First-principles data

Within MACE-MPA-0 (machine-learned potential), a mercury dopant on an indium site in monoclinic Ag5InSn [C2/c, No. 15] (substituted fraction x = 1/4) is found to have a substitution energy of 0.26 eV.

Within r2SCAN meta-GGA, Ga substituting for In (site 1 of 2) in CuZn3InS5 [P1] (1 in 4) is found to have a substitution energy of -0.20 eV.